Computed values

Calculations on a free-standing (011) film of 5 cation layers cut from polar orthorhombic (Pmn21) HfO2 (indexed on a 3.4 × 5.1 × 3.8 Å cell, with 2 × (O replaced by 2 F) on each face per 43 Å² cell, faces named by its polarization as cut) with r²SCAN+rVV10 (remark: not checked against measurements; the film left that phase as it relaxed, and what it became depends on the search; rough, as the bare film leaves this phase) yield a formation energy of the F-substituted slab from the clean slab and HF with loss of H₂O, per O replaced by 2 F (negative if favourable) of -2.013 eV.

Calculations on Mg on B's site next to interstitial H in BN in F-43m (charge 0, nearly C3v symmetry, local vibrational mode: the only one, mainly a stretch of N-H) with HSE06 at r²SCAN's lattice yield a harmonic wavenumber of 3596 1/cm.

With HSE06 ΔSCF on r²SCAN+rVV10 geometries, we obtain for a surface Ga atom (bonded to 3 As, and to Cl of the adsorbate; 0.3 Å below the adsorbate-free surface's top heavy atom) beside the adsorbed product of the step TiCl4 → TiCl3* + Cl* on clean (110)-oriented GaAs surface (coverage 0.74 per nm²) (remark: its lab check passed, but had no case like this; the product may have lower forms) a ΔEB(Ga 2p3/2) relative to the substrate line of 0.15 eV.

With DFT (r2SCAN), we obtain for Mg at the coincidence interface of Mo(110) with bcc Ta(110) (one solute atom per 0.63 nm², matched at 9:8 surface cells, rotated by 19.5°, Ta strained by 1.1% and 1.1%) (remark: not checked against measurements; an idealized interface, with no sites tried inside the Ta; an atom of the conductor has entered the other material) a solute segregation energy from a bulk Mo substitutional site to the Ta fracture surface (negative = favourable) of -1.19 eV.

With RPBE//rev-vdW-DF2, we obtain for CH₃CH₂OH(ads) → CH₃CH₂O(ads) + H(ads) on Mo(110) at a C₆H₆ precoverage of 1.7 nm⁻² (1.75 nm² cell) (remark: any barrier to entering the layer is left out) a transition-state energy referenced to the vapor-phase reactant of 0.39 eV.

Calculations on an N vacancy with added 2 H near the interface of Si2N2O on Si(001) (0.2 Å into the Si from interface 1) with hybrid DFT (HSE06) (remark: one site in one model; shallow levels aren't counted; the passivant doesn't stay bonded at the defect) yield a ground-state charge state in the p-type limit (EF at the Si VBM) of 1 e and a stable defect charge at the n-type limit of the Si gap (EF = E_CBM) of -1 e.

With PBEsol on HSE06 geometries, we obtain for Al on Ga's site with added H (charge +1; 6.3 Å into the amorphous InGaZnO4 from the interface; nearest its centre are O at 1.1 Å, H at 1.3 Å and Al at 1.3 Å) in a stack of amorphous SiO2 on amorphous InGaZnO4 (model 2) (remark: atoms' shifts narrowly missed their lab check; one small model of the interface; includes a wider rearrangement of the stack) a defect-induced initial-state O 1s CLS of a single atom at 1.1 Å from the centre of the defect of -0.27 eV, a defect-induced initial-state O 1s CLS of a single atom at 2.0 Å from the centre of the defect of -0.23 eV, a defect-induced initial-state O 1s CLS of a single atom at 2.1 Å from the centre of the defect of 0.92 eV, a defect-induced initial-state O 1s CLS of a single atom at 2.4 Å from the centre of the defect of -0.31 eV, a defect-induced initial-state Zn 2p CLS of a single atom at 2.6 Å from the centre of the defect of 0.20 eV and a defect-induced initial-state In 3d CLS of a single atom at 2.8 Å from the centre of the defect of 0.22 eV.

With DFT (r2SCAN), we obtain for an O atom (bonded to 3 In and 1 Ga; 3.23 Å from the defect) at an O vacancy with one H 2.3 Å away (charge -1; as H on metal; the missing O was bonded to 3 In and 1 Ga; the metals nearest to the vacant site are In at 1.9 Å, In at 1.9 Å, Ga at 2.1 Å, In at 2.6 Å and Ga at 3.6 Å) in amorphous InGaZnO4 (remark: such values missed their lab check; a learned potential made the glass; it may ionize in a larger cell; metals trap two of the electrons, and in HSE06 such forms are almost never as stable as charge +1) a C_Q(¹⁷O) of 3.63 MHz and an asymmetry parameter η of the electric field gradient tensor of 0.54.

With hybrid DFT (HSE06), we obtain for a substitutional Se atom adjacent to a substitutional B atom in diamond cubic elemental silicon in Fd3̄m (charge 0, spin 1/2, about Cs symmetry, nucleus: Si with 3 Si at 2.34 to 2.35 Å and 1 Se at 2.51 Å, 4.02 Å from the atom with the most spin) (remark: probably depends on the cell's size) an atomic spin population (Voronoi partitioning) of 0.096 electrons, a s contribution to the site's PAW-sphere spin magnetisation of 0.003 electrons, a p-orbital spin population in the atom's PAW sphere of 0.031 electrons and a d-orbital spin population in the atom's PAW sphere of 0.001 electrons.

With hybrid DFT (HSE06), we obtain for a near-interface Si dangling bond with two Si and one Ge back-bonds in the HfO₂/SiO₂/Si-strained Si₀.₇₅Ge₀.₂₅(001) stack (0.4 Å into the Si0.75Ge0.25 from interface 1, the upper (001) face of Si0.75Ge0.25 against SiO2, total charge 0, reaction: Si-H + H2O → Si-OH + H2) (remark: one path at one site in one model; the products have a lower arrangement; not checked against measurements) an EFS relative to isolated neutral passivated site + H₂O(g) of 0.09 eV.

With RPBE ΔSCF on r²SCAN+rVV10 geometries, we obtain for a surface Ti atom (bonded to 8 Si, and to Cl of the adsorbate; 0.1 Å above the adsorbate-free surface's top heavy atom; one of 2 alike) beside reacted SiCl2 (split into Si (on Si and Ti) and 2 × Cl (on Ti)) on bare C54-TiSi2(001) (coverage 0.64 per nm²) (remark: its lab check passed, but had no case like this; the thin slab distorts; the surface is metastable, as it has a lower form; other products may be lower) a ΔEB(Ti 2p3/2) relative to the substrate line of 0.81 eV.

With binary-encounter-Bethe (BEB) theory on G0W0 levels//ωB97X-D3(BJ), we obtain for gaseous SnH2Me2 (name: dihydridodimethyltin) (remark: not checked against measurements) a total ionization cross section at an incident electron energy of 12 eV of 0.473 Å², a total ionization cross section at an incident electron energy of 15 eV of 1.89 Å², a total ionization cross section at an incident electron energy of 20 eV of 4.88 Å², a total ionization cross section at an incident electron energy of 30 eV of 8.72 Å², a total ionization cross section at an incident electron energy of 50 eV of 11.3 Å² and a total ionization cross section at an incident electron energy of 70 eV of 11.5 Å².

With r²SCAN+rVV10, we obtain for a free-standing (0001) film of 4 cation layers cut from hexagonal (P-3m1) La₂O₃ (indexed on a 3.9 × 3.9 × 6.1 Å cell, 2×2 cell, with 1 × (O replaced by 2 F) on each face per 53 Å² cell) (remark: not checked against measurements; it may have no barrier to the lower form; only metastable) an average bond distance in metal layer 1 counting from the face with the higher vacuum energy of 2.438 angstrom, an average bond distance in metal layer 2 counting from the face with the higher vacuum energy of 2.432 angstrom, an average bond distance in metal layer 3 counting from the face with the higher vacuum energy of 2.430 angstrom and an average bond distance in metal layer 4 counting from the face with the higher vacuum energy of 2.415 angstrom.

With DD-r²SCAN, we obtain for a N self-interstitial adjacent to Zr at the Al position in w-aluminium nitride (in its lowest form at each charge) (remark: not checked against measurements) a lowest of the three principal elastic dipole components, charge +1, Fermi level pinned to the VBM (positive = lattice dilation) of 21.1 eV, a middle eigenvalue of the elastic dipole tensor, charge state +1, EF at the valence band maximum (positive for lattice expansion) of 22.3 eV and a maximum eigenvalue of the elastic dipole tensor Pij for q = +1 and EF = E_VBM (positive = expansive) of 32.5 eV.

With rev-vdW-DF2//r²SCAN+rVV10, we obtain for the etch step (*Ge)2(*GeH)Ge(OCH3) + HCl(g) → (*Ge)2GeCl(OCH3) + *GeH2 (HCl breaking the Ge-Ge dimer bond) on (2×1) Ge(100) with one hydrogen atom chemisorbed on each atom of the surface dimers (1.28 nm² cell) (remark: not checked against measurements; a proton is already shared or passed in the adsorbed state) an adsorption energy of the pre-reaction complex (negative if exothermic) of -0.53 eV.

With DFT (r2SCAN), we obtain for a Ga atom (bonded to 4 O; 3.80 Å from the defect) at interstitial H (charge +1; as a hydroxyl; nearest metals Ga at 2.4 Å, In at 2.8 Å, Ga at 2.8 Å, In at 3.0 Å and Ga at 3.1 Å) in amorphous In-Ga-O with In:Ga = 1:2 (remark: such values missed their lab check; a learned potential made the glass) a ⁷¹Ga C_Q of 22.2 MHz and an asymmetry parameter η of the electric field gradient tensor of 0.40.

Calculations on a lone Fe ad-atom on Cu(110) with r²SCAN+rVV10 (remark: the adatom is metastable, as it's lower once it enters or rearranges the surface) yield a minimum adatom–Cu distance in the ground-state adsorption geometry of 2.36 angstrom, an adatom height at the lowest-energy site, relative to the outermost atom of the clean surface of 1.13 angstrom, a Bader charge at the preferred adsorption site of 0.33 e and an absolute value of the Hirshfeld-projected spin moment on the adatom, most stable site of 3.23 μB.

With PBEsol on rescaled r²SCAN geometries, we obtain for an isolated 0.99 nm thick (010) slab of orthorhombic ZrSi₂ (zirconium disilicide) in Cmcm (6 atomic layers, both faces Si-terminated and cut 2.14 Å above the next Zr layer) (remark: this method missed its lab check on elements' work functions) a work function Φ of 5.31 eV.

Calculations on an H on metal at interstitial H (charge -1) in amorphous In-Zn oxide (In:Zn = 1:3) with DFT (r2SCAN) (remark: such values missed their lab check, which had only other elements; a learned potential made the glass; some sites may ionize in a larger cell; some sites aren't minima in HSE06; some sites include a lasting rearrangement of the glass; most sites probably have a lower form) yield an avg. absolute ²H QCC (C_Q, 28 sites) of 0.056 MHz, a min. absolute ²H QCC (C_Q, 28 sites) of 0.026 MHz, a highest absolute value of C_Q(²H) across 28 sites of 0.088 MHz, a 1σ spread in the magnitude of C_Q(²H) across 28 sites of 0.014 MHz, a ²H NQCC magnitude abs(C_Q), averaged over the 3 sites where it is bonded to 1 In and 1 Zn of 0.069 MHz and a ²H NQCC magnitude abs(C_Q), averaged over the 4 sites where it is bonded to 1 In and 2 Zn of 0.051 MHz.

With optB88-vdW//rev-vdW-DF2, we obtain for the reaction Cu(P(CH3)3)(acac)* → Cu(acac)* + P(CH3)3* on Al-terminated θ-CuAl2(001) precovered with 5.5 C2H5 per nm² (1.83 nm² cell, acac: acetylacetonate) (remark: the same calculation in rev-vdW-DF2 missed its lab check on clean surfaces' barriers; the surface itself rearranges; the layer rearranges into a higher form than its reference, and a lower one may exist; a lower path, on which other bonds change too, may exist; it binds differently on the clean surface; the clean surface's value is doubtful) a transition-state destabilization relative to the clean surface, both energies referenced to the gas (positive = less stable) of 2.95 eV.

Calculations on the nearest metal to an H on metal at an O vacancy holding two H (charge 0) in amorphous oxide with a metal composition of In:Ga:Zn = 1:2:1 with HSE06 on r²SCAN geometries (remark: such values missed their lab check; a learned potential made the glass; some sites include a lasting rearrangement of the glass) yield a magnitude of the ⁶⁷Zn quadrupole coupling constant C_Q, averaged over 4 sites where the metal is Zn of 23.1 MHz, a ⁶⁷Zn C_Q magnitude (min of 4 Zn sites) of 11.0 MHz, a maximum magnitude of the ⁶⁷Zn quadrupolar coupling constant C_Q over 4 sites where that atom is Zn of 50.0 MHz, a ⁶⁷Zn NQCC (C_Q) magnitude scatter (1σ, N = 4 Zn sites) of 18.2 MHz, an arithmetic mean of the unsigned ⁷¹Ga quadrupole couplings C_Q (eQV_zz/h) at 9 such gallium sites of 19.0 MHz and a lowest absolute value of e²qQ/h (C_Q) for ⁷¹Ga among 9 such sites occupied by gallium of 9.1 MHz.

Calculations on Ti in P63/mmc with PBEsol on rescaled r²SCAN geometries (remark: not checked against measurements) yield a bulk ballistic conductance per unit area along [101̄0] at 300 K of 0.630 ×10¹⁵ S/m².

With hybrid DFT (HSE06), we obtain for near-interfacial O_i defect in an a-Al₂O₃/a-In₃GaZn₂O₈ stack (2.7 Å into the amorphous In3GaZn2O8 from interface 1, bonded to 1 In + 1 O + 1 Zn at charge +1, bonded to 2 Ga + 1 In at charge -2) (remark: one site in one model; this method missed its lab check) a Fermi-contact term A_iso for O-17, atom of highest spin density, q = -1 of -47.7 MHz.

With PBEsol ΔSCF on r²SCAN+rVV10 geometries, we obtain for a surface O atom (bonded to Zn, and to Si of the adsorbate; accepting an H bond from O; 0.6 Å above the adsorbate-free surface's top heavy atom) beside reacted SiH2Cl2 (split into ClH2Si (on O) and Cl (on Zn)) on hydroxyl-terminated wurtzite ZnO(0001) with bridging OH at a surface density of 5.6 nm⁻² (coverage 0.92 per nm²) (remark: its lab check passed, but had no case like this; the slab has an unscreened polarization field; the slab's own field lowers the top's lines by roughly 0.2 eV against the substrate's; other products may be lower) an O 1s binding energy (referenced to the vacuum level of the adsorbate-free surface, calibrated to one measured line) of 534.07 eV and a ΔEB(O 1s) relative to the substrate line of 0.54 eV.

With rev-vdW-DF2, we obtain for the band of the C-C stretch of CH3 bonded to C (mixed with the rock of CH3 bonded to C; the 2nd highest in wavenumber of 3 such; one mode per cell) at the reacting site after the step O-H* + Mo(NtBu)2(NMe2)2 → O-Mo(NtBu)2(NMe2)* + HNMe2 on α-cristobalite SiO₂(101) surface with 4.9 single silanol groups per nm² (1.6 nm² cell) (remark: the product may have lower forms) a mean bond length ⟨r⟩ of the stretching bonds of 1.539 angstrom.

With ωB97M-V//ωB97X-D3(BJ), we obtain for the gas-phase dissociation Pt(OH)(dmap)⁺ → Pt(dmap)⁺ + OH (dmap: 1-dimethylamino-2-propoxo) (remark: not checked against measurements) a D(0 K) of 3.06 eV.

With PBEsol on rescaled r²SCAN geometries, we obtain for brittle cleavage along a (111) sheet of Os solutes occupying Rh lattice sites in cubic Rh (elemental rhodium) in Fm3̄m (4.0 Os per nm² or 1 per 4 primitive cells of the plane, neutral cell, cut between atomic planes 2.19 Å apart) (remark: not checked against measurements; may be of another magnetic state) a Griffith work of fracture after relaxation (both fracture surfaces together) of 5.15 J/m^2.

Calculations on Zn on Ga's site next to a vacancy of Ga in wurtzite GaN in P63mc (net spin 2 μB at charge 0 and 3 μB at charge -1, in a metastable form at charge 0) with DD-r²SCAN (remark: the same atoms are lower as another defect; may be a broken-symmetry spin state; the spin is unsure; such values missed their lab check) yield a vertical emission energy for radiative electron capture at charge state 0 of 1.83 eV, a vertical optical transition energy for electron ionization at q = -1 of 2.90 eV, a vertical optical emission energy, defect to valence band, charge -1 before capture of 0.79 eV and a Franck-Condon photoionization energy for hole release from charge 0 of 1.86 eV.

Calculations on a C atom (in C2H6Al; bonded to 3 H and Al, and to Al of the surface) of reacted AlMe3 (split into C2H6Al (on Al and O) and CH3 (on Al)) on hydroxylated (11̄02) surface of α-Al₂O₃ with OH coverages of 4.1 nm⁻² (terminal) and 4.1 nm⁻² (bridging) (coverage 0.82 per nm²) with r²SCAN ΔSCF on r²SCAN+rVV10 geometries (remark: its lab check passed, but had no case like this; other products may be lower) yield a C 1s binding energy (referenced to the vacuum level of the adsorbate-free surface, calibrated to one measured line) of 288.79 eV.

Calculations on antiparallel bilayer MgI₂ sliding from AbC AcB to AbC BaC stacking (sites lettered from the bottom, anions in capitals) with optB86b-vdW (remark: not checked against measurements; sensitive to the choice of valence shells) yield an interlayer binding energy of 15.62 meV/Å², a sliding energy barrier of 15.08 meV per unit cell, an activation energy per unit area for layer sliding of 1.013 meV/Å² and a maximum interfacial shear stress between the sliding layers of 214 MPa.

Calculations on V-doped Ge (Fd-3m, 3.12 at.% substitutional V, 1.4×10²¹ cm⁻³) (periodic array of neutral dopants, at the undoped r2SCAN lattice, no spin-orbit coupling, conduction band edge taken at L) with HSE06 on r²SCAN geometries (remark: this method missed its lab check) yield a doping-induced increase in optical bandgap of 0.824 eV, a m*_opt (holes) of 0.468 m_0 and a plasma energy Ep without background dielectric screening of 2.01 eV.

With DFT (r2SCAN), we obtain for brittle cleavage along a (111) sheet of Pd solutes occupying Ir lattice sites in cubic Ir (iridium) in Fm3̄m (3.91 Pd per nm² or 1 per 4 primitive cells of the plane, neutral cell, cut between atomic planes 2.22 Å apart) an ideal work of separation (rigid, fully separated) of 4.821 J/m^2.